Compound	Space group	System	Theory	∠(Zn–H–Zn) [deg]
ZnTe	F-43m	Cl on Te's site next to interstitial H, charge 0, C2v symmetry, atom: the defect's H, with 2 Zn as neighbours	r²SCAN	180